First-principles data

According to PET-OMat-S (machine-learned potential), Pt3AgNi4 [P2/m] has a volume per atom of 13.6 A^3/atom.
According to PBEsol, Mg6SnSiNF [F-43m] (-2.4% uniaxial strain along [111]) has an energy relative to the unstrained structure of 3.348 meV per atom and an applied uniaxial stress (σ > 0 for tension) of -2.739 GPa.
According to PBEsol, IrCo2Ni2 [P4/n] has a volume per atom of 11.1 A^3/atom.
At the PBEsol level, cubic antiperovskite Sr3SnO shows a polycrystalline shear modulus in the Voigt-Reuss-Hill approximation of 38.91 GPa, a Young's modulus (Voigt–Reuss–Hill average) of 92.22 GPa, an elastic stiffness coefficient c11 of 96.12 GPa, an elastic stiffness coefficient c12 of 25.16 GPa, an elastic stiffness coefficient c44 of 41.38 GPa and a ν (Hill average) of 0.185.
According to HSE06, SrRuFeO6 [P-31c] has a maximum local spin moment of 2.723 μ_B.
At the rVV10 level, β-oxygen [R-3m] (-2% (0001) biaxial strain) (remark: doubtful: two programs disagree under rVV10) shows a volume per atom of 17.1 A^3/atom.
According to PBEsol+DMFT, Co2Sn3 [P-3m1] has a largest screened d-shell local moment in the paramagnetic phase of 0.121 μ_B, a largest instantaneous d-shell magnetic moment of 1.342 μ_B and a quasi-particle mass in units of the bare band mass of 1.325.
According to PBEsol, Ca2TaO3 [C2/m] (remark: doubtful: it relaxed to a cell whose proportions differ from the given one's by over 8%) has a volume per atom of 12.0 A^3/atom.